| Crystal | Space group | Case | Theory | Remark | Isotropic hyperfine coupling to arsenic-75 [MHz] | Axial hyperfine interaction parameter b for ⁷⁵As (where A∥ = a + 2b) [MHz] |
|---|---|---|---|---|---|---|
| zinc-blende GaAs | F-43m | vacancy of Ga, charge 0, spin 3/2, about C3v symmetry, nucleus: As with 4 Ga at 2.45 to 2.47 Å, 6.9 Å from the atom with the most spin, mean of 6 alike | HSE | the isotropic part lacks core polarization; in a test radical the isotropic part was over 25% off the all-electron value | 5.02 | 5.97 |